DFT results

formula, method, valence band offset of LaOF with respect to CrN [eV], conduction band offset of LaOF with respect to CrN [eV]
tetragonal LaOF(001) on a cubic CrN(100) substrate, r2SCAN+rVV10 with HSE06 band edges, -2.45, 2.32